Calculated properties

According to DFT (LDA), SnSc2Te4 (space group R-3m) has a G_VRH of 20.06 GPa, a modulus of elasticity (Hill average) of 50.74 GPa, an elastic stiffness constant C11 of 74.83 GPa, an elastic stiffness constant C12 of 22.20 GPa, an elastic stiffness constant C13 of 19.94 GPa and an elastic stiffness constant C33 of 53.73 GPa.

At the GFN1-xTB (tight binding) level, ordered W₀.₅Mo₀.₅S₂ (space group P6̄m2) (remark: doubtful: it relaxed to a cell whose proportions differ from the given one's by over 8%) shows a G_VRH of 30.97 GPa, a modulus of elasticity (Hill average) of 79.17 GPa, an elastic stiffness constant C11 of 177.5 GPa, an elastic stiffness constant C12 of 40.66 GPa and an elastic stiffness constant C13 of 13.63 GPa.

According to SevenNet-l3i5 (machine-learned potential), In₂Ga₃AlP₆ (space group P3m1) (lattice fixed to that of In₂Ga₃AlAs₆) has a G_VRH of 38.78 GPa, a modulus of elasticity (Hill average) of 87.82 GPa, an elastic stiffness constant C11 of 93.57 GPa, an elastic stiffness constant C12 of 13.73 GPa, an elastic stiffness constant C13 of 10.77 GPa and an elastic stiffness constant C33 of 100.5 GPa.

According to PET-OMat-S (machine-learned potential), AlScGaN₃ (space group P3m1) has a G_VRH of 124.4 GPa, a modulus of elasticity (Hill average) of 312.6 GPa, an elastic stiffness constant C11 of 432.3 GPa, an elastic stiffness constant C12 of 127.6 GPa, an elastic stiffness constant C13 of 84.49 GPa and an elastic stiffness constant C33 of 464.5 GPa.

At the MACE-MPA-0 (machine-learned potential) level, Ni₆BAs₂ (space group P6̄2m) shows a G_VRH of 54.65 GPa, a modulus of elasticity (Hill average) of 148.9 GPa, an elastic stiffness constant C11 of 269.2 GPa, an elastic stiffness constant C12 of 143.2 GPa, an elastic stiffness constant C13 of 153.6 GPa and an elastic stiffness constant C33 of 201.3 GPa.

According to DFT (PBE), GaInAsBi (space group R3m) (remark: doubtful) has a G_VRH of 20.93 GPa, a modulus of elasticity (Hill average) of 53.84 GPa, an elastic stiffness constant C11 of 72.41 GPa, an elastic stiffness constant C12 of 29.16 GPa, an elastic stiffness constant C13 of 22.98 GPa and an elastic stiffness constant C33 of 82.56 GPa.

According to MACE-MPA-0 (machine-learned potential), YAl3O6 (space group R3) has a G_VRH of 97.03 GPa, a modulus of elasticity (Hill average) of 247.6 GPa, an elastic stiffness constant C11 of 359.4 GPa, an elastic stiffness constant C12 of 151.3 GPa, an elastic stiffness constant C13 of 91.20 GPa and an elastic stiffness constant C33 of 294.1 GPa.

At the MACE-MPA-0 (machine-learned potential) level, EuSiSb2 (space group P3m1) shows a G_VRH of 4.19 GPa, a modulus of elasticity (Hill average) of 11.99 GPa, an elastic stiffness constant C11 of 30.37 GPa, an elastic stiffness constant C12 of 19.28 GPa, an elastic stiffness constant C13 of 30.22 GPa and an elastic stiffness constant C33 of 87.72 GPa.

According to r2SCAN+D3(BJ), LiSr₃NbO₆ (space group R3̄c) has a G_VRH of 53.59 GPa, a modulus of elasticity (Hill average) of 137.3 GPa, an elastic stiffness constant C11 of 193.7 GPa, an elastic stiffness constant C12 of 84.10 GPa and an elastic stiffness constant C13 of 49.94 GPa.

According to MACE-MPA-0 (machine-learned potential), MgCdZn₂O₄ (space group I4/mmm) has a G_VRH of 59.45 GPa, a modulus of elasticity (Hill average) of 157.2 GPa, a highest Γ-point phonon frequency of the simulation cell of 529.1 cm-1 and a relative energy vs. P4/mmm ordering of 2.250 meV per atom.

According to PET-OMat-S (machine-learned potential), zinc-blende GaAs (space group F4̄3m) has a G_VRH of 38.15 GPa, a modulus of elasticity (Hill average) of 94.18 GPa, an elastic stiffness constant C11 of 95.06 GPa, an elastic stiffness constant C12 of 41.02 GPa, an elastic stiffness constant C44 of 48.09 GPa and a Hill-averaged Poisson ratio of 0.234. In the lab, it shows a shear modulus of 46.6 GPa, a Young's modulus of 117 GPa, a C11 of 118.8 GPa (single crystal, 293 K, ultrasonic), a C12 of 53.8 GPa (zinc blende, 300 K), a C44 of 60 GPa (cubic) and a Poisson's ratio of 0.29 (sphalerite).

At the PET-OMAD-S (machine-learned potential) level, Hf₂Ge₂SeS (space group P4mm) shows a G_VRH of 70.98 GPa, a modulus of elasticity (Hill average) of 178.5 GPa, an elastic stiffness constant C11 of 199.9 GPa, an elastic stiffness constant C12 of 96.62 GPa, an elastic stiffness constant C13 of 74.14 GPa and an elastic stiffness constant C33 of 212.5 GPa.

At the PET-OMat-S (machine-learned potential) level, ordered Zn₀.₂₅Hg₀.₇₅Se (space group P4̄3m) shows a G_VRH of 16.69 GPa, a modulus of elasticity (Hill average) of 44.55 GPa, an elastic stiffness constant C11 of 57.45 GPa, an elastic stiffness constant C12 of 38.54 GPa, an elastic stiffness constant C44 of 24.41 GPa and a Hill-averaged Poisson ratio of 0.335.

At the GFN1-xTB (tight binding) level, ordered AlP₀.₅As₀.₅ (space group P4̄m2) (lattice fixed to that of Ga₂PAs) shows a G_VRH of 29.67 GPa, a modulus of elasticity (Hill average) of 73.12 GPa, an elastic stiffness constant C11 of 90.42 GPa, an elastic stiffness constant C12 of 16.11 GPa, an elastic stiffness constant C13 of 30.46 GPa and an elastic stiffness constant C33 of 74.58 GPa.

At the MACE-MPA-0 (machine-learned potential) level, Cd2SeTe (space group P-4m2) shows a G_VRH of 12.67 GPa, a modulus of elasticity (Hill average) of 34.02 GPa, a ΔE (vs. P3m1 phase) of 1.68 meV per atom, a Hill-averaged Poisson ratio of 0.343, a longitudinal sound velocity v_l (polycrystalline) of 3.138 km/s and a polycrystalline transverse sound velocity of 1.536 km/s.

According to MACE-MPA-0+D3(BJ) (machine-learned potential), BeCd₂HgTe₄ (space group Pmm2) has a G_VRH of 13.94 GPa and a modulus of elasticity (Hill average) of 37.97 GPa.